Simulation summary

[r²SCAN+rVV10] bare Ru(0001), reaction Mo(C6H6)2 → C12H11Mo* + H* (by C-H scission), 1.01 nm² cell (remark: crowded by its periodic images): Bader charge of the reacting Ru atom at the transition state = 0.07 e, Bader charge of the reacting C atom at the transition state = -0.30 e, Bader charge of the reacting H atom at the transition state = -0.02 e